monoclinic CdCu2GeSe2S2 (C2), nitrogen replacing selenium (N_{Se}) by DD-RSH-CAM => (0/-) thermodynamic transition level above the valence band edge 0.93 eV, (0/-) thermodynamic transition level below the conduction band edge 0.71 eV
IrZn8 (I4/mmm) by DFT-r2SCAN => zz component of the Ir electric-field-gradient tensor in its principal axis system 5.24 ×10²¹ V/m², ηQ(Ir) 0.00, unsigned quadrupole coupling constant (QCC) of Ir 103 MHz, highest ν_NQR(Ir) 51.7 MHz
monoclinic magnesium cadmium oxide (MgCdO2) (Cm), cadmium self-interstitial (Cd_{i}) by r2SCAN with HSE06 band edges (remark: further charges may be stable) => (2+/+) thermodynamic transition level above the valence band edge 2.17 eV, (2+/+) thermodynamic transition level below the conduction band edge 0.25 eV, (+/0) thermodynamic transition level above the valence band edge 2.36 eV, (+/0) thermodynamic transition level below the conduction band edge 0.06 eV
monoclinic chromium niobium oxide (CrNbO4) (P2/c) by r2SCAN with spin–orbit coupling => orbital moment of Cr with magnetisation in the [0.04 0 1] direction -0.027 Bohr magnetons
monoclinic Rh-Ir-Cu compound Rh6IrCu (C2/m) by DFT-r2SCAN => zz component of the Ir electric-field-gradient tensor in its principal axis system -2.30 ×10²¹ V/m², ηQ(Ir) 0.97, unsigned quadrupole coupling constant (QCC) of Ir 45.3 MHz, highest ν_NQR(Ir) 26.0 MHz
V2MnNi9 (P4/mmm) by r2SCAN with spin–orbit coupling => orbital moment μL of Mn for spins parallel to the c axis 0.015 Bohr magnetons, Mn orbital moment for magnetization along the a axis 0.014 Bohr magnetons
Sc4Zr5 (I4/mmm) by DFT-r2SCAN => electron population outside the atomic regions per formula unit 0.08
zircon-type HfSiO4, aluminum replacing silicon (Al_{Si}) by DD-RSH-CAM (remark: further charges may be stable) => (+/0) thermodynamic transition level above the valence band edge 1.49 eV, (+/0) thermodynamic transition level below the conduction band edge 7.43 eV